Calculated properties

DFT-PBEsol gives Hf2ZrVN4 (Pmmm) a formation energy of -1.74 eV atom⁻¹.

DFT-HSE06 gives LuFeZn4 (F-43m) a formation energy of -0.08 eV atom⁻¹.